## ordered Cd0.6Zn0.4S0.2Te0.8 (Cm, no. 8), (010) plane strained biaxially by -1.2%
PET-MAD-S 1.6 (machine-learned potential) results
remark: without LO-TO splitting
highest zone-center phonon frequency: 289 cm⁻¹